| crystal | symmetry | case | theory | remark | result |
|---|---|---|---|---|---|
| Y2CoTiO6 | R-3, no. 148 | - | vdW-DF-cx | - | net moment 0.10 μB per atom |
| Mn3CoPtNi | P4mm, no. 99 | - | r²SCAN | - | density of states within about 0.2 eV of the Fermi level 0.236 states/eV per atom; spin polarisation near the Fermi level 39.65 %; largest spin moment on one atom 3.863 μB |
| AgAu2InBi2 | P-4m2, no. 115 | in the unit cell of AgAu2InSb2 | HSE06 | - | density of states within about 0.2 eV of the Fermi level 0.259 states/eV per atom |
| ZnLa2C2 | I4/mmm, no. 139 | - | MACE-MPA-0 (machine-learned potential) | without LO-TO splitting | top optical phonon 532 cm⁻¹ |
| RbKAgSb | P-6m2 | - | r²SCAN | - | volume 34.6 Å³ per atom |
| ZrHf2GeO8 | Cm, no. 8 | - | GGA-PBEsol | - | energy of formation -3.10 eV per atom |
| MgAl2PbO6 | R3 | on the lattice of MgAl2GeO6 | r²SCAN | - | mean distance to the nearest neighbour 1.857 Å; mean distance from the Pb site to its 6 nearest neighbours 2.145 Å |
| InAl4As4Sb | I-4m2, no. 119 | - | HSE06 | - | computed band gap 1.62 eV |
| BaSr3O3 | Imm2, no. 44 | -1% equibiaxial strain in (001) | r²SCAN | - | hole mass (harmonic mean over directions) 0.591 m_e; energy relative to the unstrained cell 0.649 meV/atom; mean in-plane stress, positive in tension -0.338 GPa |
| Co2Rh3NiAl6 | Pm, no. 6 | - | PET-OMat-S (machine-learned potential) | - | lowest optical phonon at the zone centre (negative if imaginary) 112.4 cm⁻¹ |
| Ta6C | P-31m, no. 162 | - | r²SCAN | - | volume 16.7 Å³ per atom |
| Hg4Zn3Se2Te5 | R3m, no. 160 | shear strain of +3% between the [1-100] and [0001] directions | PET-OMat-S (machine-learned potential) | - | energy relative to the unstrained cell 1.309 meV/atom; shear stress 0.440 GPa |
| C16H4F6N2S2 | P-1, no. 2 | - | r²SCAN | doubtful: it includes the strain energy of another functional's geometry | energy of formation -0.38 eV per atom |
| Ba4Al6O12Te | I-43m, no. 217 | - | r²SCAN | - | Poisson's ratio (Hill average) 0.298; longitudinal speed of sound in a polycrystal 6.182 km/s; transverse speed of sound in a polycrystal 3.316 km/s; elastic Debye temperature 411.3 K |
| LaFeCuAl5 | Imm2, no. 44 | shear strain of +2.25% between the [001] and [010] directions | HSE06 | - | computed band gap 0.00 eV |
| Ba2YZrO6 | C2/m, no. 12 | +2.25% equibiaxial strain in (010) | r²SCAN | - | reflectance at 589 nm 6.279 %; refractive index at 589 nm 1.666; extinction coefficient at 589 nm 0.052; refractive index at 193 nm 2.615; extinction coefficient at 193 nm 0.912 |
| WZrS4 | Cmm2, no. 35 | - | optB88-vdW | - | density of states within about 0.2 eV of the Fermi level 0.648 states/eV per atom |
| Fe2Co2Al | R-3m | - | PBEsol+DMFT | - | largest lasting moment of a d shell in the paramagnet 2.060 μB; largest instantaneous moment of a d shell 2.458 μB |
| IrNiCuAl2 | P3m1, no. 156 | under 3 GPa pressure | TM | - | density of states within about 0.2 eV of the Fermi level 0.454 states/eV per atom |
| C6H10Br2N2Pt | P21/c, no. 14 | under 4 GPa pressure | HSE06+D3 | doubtful | hole mass (harmonic mean over directions) 2.315 m_e |
| LiAlPb2O6 | P-31m, no. 162 | - | r²SCAN | - | volume 11.3 Å³ per atom |
| Mo5Ge3 | I4/mcm, no. 140 | - | PET-OMat-S (machine-learned potential) | - | volume 15.3 Å³ per atom |
| Zr6PdGa | Pm-3, no. 200 | - | TM | - | volume 20.2 Å³ per atom |
| In2Ge2S7 | Fd-3m, no. 227 | - | r²SCAN | - | volume 20.5 Å³ per atom |